Calculated properties

Calculations on the polar dissociation of an isolated CoF2Cl molecule to CoFCl⁺ and F⁻ by electron impact with ωB97M-V//ωB97X-D3(BJ) (remark: not checked against measurements) yield a thermochemical reaction threshold ΔE(0 K) of 10.42 eV.
Calculations on H atom elimination from CF3CH2 upon gas-phase electron capture to leave the CF3CH⁻ anion (parent molecule: 2,2,2-trifluoroethyl radical) with ωB97M-V//ωB97X-D3(BJ) (remark: not checked against measurements) yield a thermochemical reaction threshold ΔE(0 K) of 2.76 eV.